Formula	Space group	System	Functional	Remark	Result
(100)-oriented AgCu₂Al₄ surface	I4mm, #107	5.5 Å thick film	v2-sregTM	doubtful: the cells may differ in a second way, such as a distortion that only some of them made, so their differences needn't come from the stated change	density of states N(E) averaged over approximately E_F ± 0.2 eV 0.410 states/eV per atom
(112̄0)-oriented Ti₄InGeN₂ surface	P6̄m2, #187	6.0 Å thick film	DFT (PBEsol)	-	density of states N(E) averaged over approximately E_F ± 0.2 eV 0.598 states/eV per atom
(101̄1)-oriented MnSn surface	P6/mmm, #191	4.2 Å thick film	PBEsol+SOC	doubtful	density of states N(E) averaged over approximately E_F ± 0.2 eV 0.874 states/eV per atom
VIrAl2	Fm-3m	(110) surface, 4.3 Å film	HLE17	-	density of states N(E) averaged over approximately E_F ± 0.2 eV 0.971 states/eV per atom; spin polarisation of the electronic states near the Fermi level 29.86 %; maximum site-projected spin moment 2.730 Bohr magnetons
(100)-oriented Ti₃Ga surface	Pmmn, #59	9.2 Å thick film	WC	-	density of states N(E) averaged over approximately E_F ± 0.2 eV 1.229 states/eV per atom
AuAg4	I4/m	-	WC	-	density of states N(E) averaged over approximately E_F ± 0.2 eV 0.263 states/eV per atom
(010)-oriented Ag₂GaS₃ surface	Cc, #9	17.9 Å thick film	DFT-LDA	-	density of states N(E) averaged over approximately E_F ± 0.2 eV 0.630 states/eV per atom
(110)-oriented MoMnFeGa surface	F4̄3m, #216	8.2 Å thick film	DFT (PBEsol)	-	density of states N(E) averaged over approximately E_F ± 0.2 eV 0.752 states/eV per atom; spin polarisation of the electronic states near the Fermi level -50.13 %; maximum site-projected spin moment 2.847 Bohr magnetons
Ba5Sr4	I4/mmm	-	HSE06 hybrid DFT	-	density of states N(E) averaged over approximately E_F ± 0.2 eV 1.126 states/eV per atom
(100)-oriented Ti₂CuH₂ surface	I4/mmm, #139	6.2 Å thick film	OFR2	-	density of states N(E) averaged over approximately E_F ± 0.2 eV 0.589 states/eV per atom
(001)-oriented VCr₃ surface	Cmcm, #63	8.1 Å thick film	DFT (PBEsol)	-	density of states N(E) averaged over approximately E_F ± 0.2 eV 0.954 states/eV per atom
Ti3MoCu2	P4/mmm	(110) surface, 4.4 Å film	DFT (PBEsol)	-	density of states N(E) averaged over approximately E_F ± 0.2 eV 1.094 states/eV per atom
(112̄0)-oriented TiCuAl₂ surface	R3̄m, #166	7.1 Å thick film	HISS	-	density of states N(E) averaged over approximately E_F ± 0.2 eV 0.463 states/eV per atom
Mn₂Ga₂Si	P3̄m1, #164	-	vdW-DF-cx	-	density of states N(E) averaged over approximately E_F ± 0.2 eV 0.632 states/eV per atom; spin polarisation of the electronic states near the Fermi level 20.74 %; maximum site-projected spin moment 2.007 Bohr magnetons
face-centered cubic Zr	-	-	r²SCAN+rVV10	-	density of states N(E) averaged over approximately E_F ± 0.2 eV 1.416 states/eV per atom; mean Fermi velocity ⟨v_F⟩ 4.951 10⁵ m/s
WRh₈	-	slab model of the (110) surface, ~11 Å thick ({100} of the parent cubic lattice), outermost Rh replaced by Pd	r2SCAN meta-GGA	-	density of states N(E) averaged over approximately E_F ± 0.2 eV 0.850 states/eV per atom